First-principles data

La3AuO6 (P2/m, no. 10), valence-band holes | HSE06 with spin–orbit coupling | peak τ-scaled power factor σS²/τ at room temperature 14 ×10¹⁰ W/(m K² s) | peak τ-scaled power factor σS²/τ at 600 K 22 ×10¹⁰ W/(m K² s) | peak τ-scaled power factor σS²/τ at 900 K 24 ×10¹⁰ W/(m K² s)
manganese iron cyclotetraphosphate (MnFeP4O12) (C2/c, no. 15), at 300 K | r2SCAN+U | median mean free path (MFP) of heat-conducting phonons 2.6 nm | median group speed of heat-conducting phonon modes 1.8 km s⁻¹ | median relaxation time of heat-carrying phonons 1.6 ps
NaCuTe (P4/nmm, no. 129), valence-band holes | r2SCAN with spin–orbit coupling | thermopower at 600 K for a doping level of 1e+18 cm⁻³ 568 uV/K | thermopower at 600 K for a doping level of 1e+19 cm⁻³ 374 uV/K | thermopower at 600 K for a doping level of 1e+20 cm⁻³ 208 uV/K | thermopower at 600 K for a doping level of 1e+21 cm⁻³ 91 uV/K
CuIn2AsTe2 (I-4m2, no. 119) | r2SCAN+rVV10 | thermal expansion coefficient along the a axis at room temperature 6.8 ×10⁻⁶ K⁻¹ | thermal expansion coefficient along the b axis at room temperature 6.8 ×10⁻⁶ K⁻¹ | coefficient of thermal expansion (CTE) in the c direction at room temperature 7.8 ×10⁻⁶ K⁻¹
ordered CaTe0.8Se0.2 (Immm, no. 71) | r2SCAN+rVV10 | square root of the a-axis mean-square displacement of Se at 298 K 0.096 Å | rms vibrational amplitude of Se in the b direction at 298 K 0.108 Å | rms displacement of Se along c at 298 K 0.098 Å
K2LiInAs2 (Cmce, no. 64), at 300 K | r2SCAN+rVV10 | wavenumber below which vibrational modes carry 50% of the heat current 38 1/cm | wavenumber below which vibrational modes carry 90% of the heat current 82 1/cm
NaLaSe2 (R-3m) | r2SCAN+rVV10 | c_V(298 K) 0.302 J/g·K
Nb2Co2InSb (I-42d, no. 122) | HSE06 with spin–orbit coupling | equilibrium electron-hole pair density of the undoped crystal at 600 K 1.3e+16 per cm³ | equilibrium electron-hole pair density of the undoped crystal at 900 K 5.6e+17 per cm³